DFT results

[DFT (r2SCAN)] amorphous In-Ga-Zn-O (In:Ga:Zn = 3:1:1), Ga atom (bonded to 4 O and 1 H; to 4 O without the defect; 2.04 Å from the defect) at an O vacancy with one H 2.8 Å away (charge -1; as H on metal; the missing O was bonded to 3 In; the metals nearest to the vacant site are In at 1.6 Å, In at 1.8 Å, In at 2.3 Å, In at 3.2 Å and Ga at 3.6 Å) (remark: not checked against measurements; a learned potential made the glass; it may ionize in a larger cell; metals trap two of the electrons, and in HSE06 such forms are almost never as stable as charge +1; without the cell's charged background, about 0.2 eV higher per unit of positive charge; with the core hole its sign may differ): initial-state Ga 1s binding-energy shift (relative to its element's mean in the defect-free film) = -0.03 eV, initial-state Ga 1s binding-energy shift (relative to the same atom without the defect) = -0.15 eV
[LAK ΔSCF on r2SCAN geometries] amorphous In-Ga-Zn-O (In:Ga:Zn = 1:3:6), Zn atom (neighbours O at 1.89, 1.98, 2.01 and 2.48 Å; nearest metal Ga at 2.90 Å; 3.95 Å from the defect) at interstitial H (charge +1; as a hydroxyl; nearest metals Ga at 2.4 Å, Zn at 2.6 Å, Zn at 2.6 Å, Ga at 2.8 Å and Zn at 3.1 Å) (remark: not checked against measurements; a learned potential made the glass; without the cell's charged background, about 0.2 eV higher per unit of positive charge): core-level Zn 2p binding-energy shift (relative to its element's mean in the defect-free film) = 1.08 eV